Calculated properties

| Formula | Space group | Theory | Remark | Formation energy per atom [eV per atom] |
|---|---|---|---|---|
| rhombohedral Co₄Fe₃ | R3̄m, no. 166 | SevenNet-0 (machine-learned potential) | - | 0.0 |
| cubic AlTi₃C | Pm3̄m, no. 221 | MACE-MPA-0 (machine-learned potential) | - | -0.6 |
| HgZn7Te8 | Pm | GGA-PBEsol | - | -0.4 |
| monoclinic TaTiGe₂Si₂ | C2, no. 5 | LDA | doubtful: it includes the strain energy of another functional's geometry | -0.5 |